Calculated properties

* BiBrCl2 (space group Cm): r²SCAN+rVV10 work function difference ΔΦ between the two faces of the monolayer 0.18 eV, single-layer thickness (outermost atoms, center to center) 3.24 angstrom, bulk interlayer spacing 6.15 angstrom, shortest interlayer contact 3.72 angstrom
* Pb15TiO17 (space group Pmm2, No. 25): r²SCAN+rVV10 work function difference ΔΦ between the two faces of the monolayer 0.40 eV, single-layer thickness (outermost atoms, center to center) 4.46 angstrom, bulk interlayer spacing 4.89 angstrom, shortest interlayer contact 2.92 angstrom
* Ta3TeI3Br4 (space group P3m1, No. 156): r²SCAN+rVV10 work function difference ΔΦ between the two faces of the monolayer 0.29 eV, single-layer thickness (outermost atoms, center to center) 3.82 angstrom, relaxation strain of the exfoliated layer 0.0 %, bulk interlayer spacing 6.80 angstrom, shortest interlayer contact 3.69 angstrom